Simulation summary

TiVO4 [No. 109]
functional: DFT-PBE
enthalpy of formation: -2.66 eV/atom